BiCo2O6 in P-31m by r2SCAN meta-GGA → E_f -1.10 eV atom⁻¹
Co3GaPr3 in Cmcm by r2SCAN meta-GGA → E_f -0.14 eV atom⁻¹
LuO4W in P2/c by r2SCAN+U+rVV10 → E_f -2.97 eV atom⁻¹
BiSbTe4Tl2 in P2/m by r2SCAN+rVV10 → E_f -0.29 eV atom⁻¹